ordered Sn0.25Si0.75 (R-3m), neutral missing Si atom (VSi) (next to 4 Si), 32-atom cell, Sn-rich / PET-OMat-S (machine-learned potential) / ΔE_f: 3.23 eV
GeSi2N4 (Cc), neutral Cu in an interstitial position (Cu_i), 28-atom cell, from the pure elements / DFT (PBE) / ΔE_f: 7.12 eV
ZrTa4C5 (R-3m), neutral missing C atom (VC) (site 2 of 3), 40-atom cell, from the pure elements / PET-MAD-S 1.6 (machine-learned potential) / ΔE_f: 1.25 eV
AsPTe3, neutral Te vacancy (next to 3 P) in a sheet, 30-atom cell, from the pure elements / DFT (PBE) (remark: doubtful: the k-mesh, or the interpolation on it, may be too coarse) / ΔE_f: 1.47 eV
W2MoSi6 (C222), neutral missing W atom (VW), 36-atom cell, from the pure elements / DFT (PBE) / ΔE_f: 2.18 eV
MgAg2SiS4 (I-4), neutral Si antisite on the S site (SiS), 32-atom cell, from the pure elements / DFT (PBE) (remark: doubtful: it includes the strain energy of another functional's geometry) / ΔE_f: 3.67 eV
In4PAs2Sb (R3m), neutral missing P atom (VP), 32-atom cell, from the pure elements / WC / ΔE_f: 2.02 eV
CaFe2PAs (I4mm), neutral As-on-P antisite, 25-atom cell, from the pure elements / DFT (r2SCAN) (remark: doubtful: it includes the strain energy of another functional's geometry) / ΔE_f: 0.98 eV
MgCd5S3Se3 (P3m1), neutral H in an interstitial position (H_i), 36-atom cell, from the pure elements / DFT (PBE) / ΔE_f: 1.60 eV
wurtzite LiBr, neutral native Br interstitial (Br_i), 36-atom cell, Li-rich / r2SCAN+rVV10 (remark: doubtful: it includes the strain energy of another functional's geometry) / ΔE_f: 4.98 eV
B2NP (R3m), neutral missing N atom (VN), 28-atom cell, from the pure elements / PET-MAD-S 1.6 (machine-learned potential) / ΔE_f: 2.83 eV
Li2Si2O5 (Ccc2), neutral O interstitial, 36-atom cell, from the pure elements / SevenNet-0 (machine-learned potential) / ΔE_f: 1.84 eV
GaAlO3 (R32), neutral missing Al atom (VAl), 40-atom cell, from the pure elements / DFT-LDA (remark: doubtful: it includes the strain energy of another functional's geometry) / ΔE_f: 13.00 eV
K2PtF6 (P-3), neutral native F interstitial (F_i), 27-atom cell, from the pure elements / DFT (PBE) (remark: doubtful: it includes the strain energy of another functional's geometry) / ΔE_f: 1.04 eV
MnGa4 (Im-3m), neutral missing Mn atom (VMn), 30-atom cell, Mn-rich / DFT (PBEsol) / ΔE_f: 2.35 eV
TiAl3 (Cmmm), neutral Al antisite on the Ti site (AlTi), 36-atom cell, Ti-rich / rev-vdW-DF2 (remark: doubtful: it includes the strain energy of another functional's geometry) / ΔE_f: 1.43 eV
rock-salt NaCl (Fm-3m), neutral missing Na atom (VNa), 32-atom cell, Na-rich / MACE-MPA-0 (machine-learned potential) / ΔE_f: 3.74 eV
In4Ga3AlN8 (P-4), neutral missing N atom (VN) (next to 1 Al, 2 Ga and 1 In), 32-atom cell, from the pure elements / PET-OMat-S+D3(BJ) (machine-learned potential) / ΔE_f: 2.68 eV
ordered Ge0.5Si0.5C (P3m1), neutral missing C atom (VC) (next to 4 Ge), 32-atom cell, from the pure elements / BLYP (remark: doubtful: it includes the strain energy of another functional's geometry) / ΔE_f: 1.64 eV
ordered Si0.5Ge0.5 (Pmc21), neutral missing Si atom (VSi) (next to 2 Ge and 2 Si), 24-atom cell, Ge-rich / MS2 (remark: doubtful: it includes the strain energy of another functional's geometry) / ΔE_f: 3.24 eV
TiNbGe4 (Amm2), neutral missing Nb atom (VNb), 30-atom cell, from the pure elements / r2SCAN+D3(BJ) (remark: doubtful: it includes the strain energy of another functional's geometry) / ΔE_f: 1.13 eV
ordered Ge1.5Si1.5N4 (P-6), neutral Si antisite on the Ge site (SiGe), 28-atom cell, from the pure elements / rSCAN (remark: doubtful: it includes the strain energy of another functional's geometry) / ΔE_f: -2.36 eV
ordered Hf0.75Ti0.25S2 (P2/m), neutral native Ti interstitial (Ti_i), 24-atom cell, from the pure elements / DFT-LDA (remark: doubtful: it includes the strain energy of another functional's geometry) / ΔE_f: -2.60 eV
zinc-blende CdSe (F-43m), neutral Se vacancy, 32-atom cell, Se-rich / PBE+D3 (remark: doubtful: it includes the strain energy of another functional's geometry) / ΔE_f: 3.03 eV
NbP (I41md), neutral Li in an interstitial position (Li_i), 36-atom cell, P-rich / WC (remark: doubtful: it includes the strain energy of another functional's geometry) / ΔE_f: 1.16 eV
ordered Si2.5Ge0.5C2 (Cm), neutral missing C atom (VC) (site 1 of 4), 30-atom cell, from the pure elements / BLYP (remark: doubtful: it includes the strain energy of another functional's geometry) / ΔE_f: 2.97 eV
GeSi5 (I-4m2), neutral missing Si atom (VSi) (site 1 of 3), 30-atom cell, Ge-rich / PET-OMat-S (machine-learned potential) / ΔE_f: 3.21 eV
Mn2GaAl2Ge (P4mm), neutral missing Ga atom (VGa), 24-atom cell, from the pure elements / DFT (PBE) / ΔE_f: 2.33 eV
HfZrSnS6 (P3m1), neutral native Sn interstitial (Sn_i), 36-atom cell, from the pure elements / PET-MAD-S 1.6+D3(BJ) (machine-learned potential) / ΔE_f: 0.55 eV
InSbSe3, neutral In vacancy in a sheet, 35-atom cell, from the pure elements / DFT (r2SCAN) / ΔE_f: 4.03 eV
MgCd3Zn4O8 (P3m1), neutral native Zn interstitial (Zn_i), 32-atom cell, from the pure elements / DFT (PBEsol) / ΔE_f: 1.94 eV
fcc Ag, neutral N in an interstitial position (N_i), 27-atom cell, from the pure elements / DFT (PBEsol) / ΔE_f: 3.12 eV